First-principles data

| Compound | Symmetry | System | Method | Result | experimental value |
|---|---|---|---|---|---|
| LiMoO2(AsO4) | Pna21 | - | r2SCAN meta-GGA | density ρ 4.43 g/cm3; E_compound − E_competing phases 18 meV per atom; cohesive energy (E_coh) 4.87 eV atom⁻¹ | density 4.43 g/cm³ (X-ray density) |
| rhombohedral Li2Mg3Si2 | R-3m, rhombohedral | - | r2SCAN+rVV10 | density ρ 1.92 g/cm3; E_compound − E_competing phases 39 meV per atom; cohesive energy (E_coh) 2.82 eV atom⁻¹; N(EF) 0.12 per eV per atom | - |
| PbTiS2 | R-3m | (0001) surface | the study of adsorption in HSE06+D4 (starting from r2SCAN's structures) | E_ads of OH (HSE06+D4) 0.27 eV; E_ads(Cl) from HSE06+D4 -1.04 eV; HSE06-D4 adsorption energy of Cl relative to that of OH -1.30 eV | - |
| tetragonal Ba4Bi2O | I4mm, tetragonal | - | HSE06 hybrid DFT | calculated VBM–CBM gap 1.10 eV | - |